Computed values

Li₁₀Ni₂₇Sn₃O₄₀ [P1] by r2SCAN+U → E_f -1.45 eV atom⁻¹
LiB2F7 [P21] by PBE → computed bandgap energy 8.49 eV
Mn₄CoNiGe₄ [Pmn2₁] by r2SCAN → maximum local magnetic moment 3.51 μB, spontaneous magnetization 1.20 T, absolute spin polarisation at the Fermi level 24 %, energetic preference for ferromagnetism over the lowest-lying alternative ordering 28 meV per magnetic atom
Ce₃Cr₂N₆ [I4/mmm] by r2SCAN → theoretical density 7.36 g cm⁻³, E_compound − E_competing phases -21 meV/atom, E_coh 5.67 eV atom⁻¹, DOS at the Fermi level 0.57 per eV per atom